α-alumina [R$\bar{3}$c], oxygen divacancy, charge -1, spin 1/2, about Ci symmetry, nucleus: Al with 5 O at 1.88 to 2.01 Å, 2.82 Å from the atom with the most spin, mean of 2 alike by DFT-HSE06 => quadrupole coupling eQVzz/h of ²⁷Al -6.14 MHz, field-gradient asymmetry η 0.41, net spin on the atom (in its Voronoi cell) 0.157 electrons, net s spin on the atom (in its PAW sphere) 0.047 electrons, net p spin on the atom (in its PAW sphere) 0.034 electrons, net d spin on the atom (in its PAW sphere) 0.005 electrons
w-aluminum nitride, aluminum-site phosphorus, charge -3, spin 1/2, about C1 symmetry, nucleus: Al with 4 N at 1.86 to 1.92 Å and 1 P at 2.55 Å, 2.55 Å from the atom with the most spin by DFT-HSE06 (remark: this charge is never the stable one) => quadrupole coupling eQVzz/h of ²⁷Al -4.10 MHz, field-gradient asymmetry η 0.68, net spin on the atom (in its Voronoi cell) 0.018 electrons, net s spin on the atom (in its PAW sphere) -0.001 electrons, net p spin on the atom (in its PAW sphere) 0.001 electrons, net d spin on the atom (in its PAW sphere) 0.005 electrons